Calculated properties

Q: What does optB86b-vdW give for a bilayer of α-In2Se3 (fourfold side down) on α-In2Se3 (fourfold side up) in AcBbA AbBcA stacking (at +1% biaxial strain, sites lettered from the bottom, anions in capitals) (remark: not checked against measurements; a layer's own planes slip at some shifts, so it may keep its form only by symmetry; sensitive to the choice of valence shells)?
A: The relative stacking energy ΔE (reference: AcBbA BcCaB) is 102.77 meV per unit cell and the interlayer separation measured between the facing planes of atoms is 3.806 angstrom.

Task: estimate the optB86b-vdW result for a bilayer of α-In2Se3-type In2S3 (fourfold side down) on α-In2Se3-type In2S3 (fourfold side up) midway between AcBbA BcCaB and AcBbA CaAbC stacking (sites lettered from the bottom, anions in capitals) (remark: not checked against measurements; a layer's own planes slip at some shifts, so it may keep its form only by symmetry; sensitive to the choice of valence shells).
Answer: relative stacking energy ΔE (reference: AcBbA BcCaB) 20.49 meV per unit cell and interlayer separation measured between the facing planes of atoms 3.111 angstrom